DFT results

HfZr2TiAl3 (P-6m2) was studied in r²SCAN, where its volume equals 19 Å³/atom.
MgZrF6 (P42/m) was studied in r²SCAN, where its net magnetic moment equals 0.0 μB/atom.